Computed values

| Crystal | Space group | Functional | Volume [Å³ per atom] |
|---|---|---|---|
| ordered Sr0.5Ca2.5Sn5 | Amm2, orthorhombic | r2SCAN | 29.0 |
| As4Ga2In3Sb | R3m, rhombohedral | PET-OMat-S (machine-learned potential) | 28.6 |